Simulation summary

* Ti₃ZrO₈ (#71), (001)-plane biaxial strain: -1%: DFT-r2SCAN a-axis lattice constant 6.024 Å, b 6.503 Å, lattice parameter c 6.658 Å, ρ 4.620 g/cm^3, mean nearest-neighbor separation 1.954 Å, shortest center-to-vertex distance in the Zr coordination polyhedron 2.066 Å
* AlGaTi₂ (#65), (100)-plane biaxial strain: +0.75%: DFT-PBEsol a-axis lattice constant 5.537 Å, b 8.015 Å, lattice parameter c 2.820 Å, ρ 5.107 g/cm^3, mean nearest-neighbor separation 2.769 Å, shortest center-to-vertex distance in the Ga coordination polyhedron 2.769 Å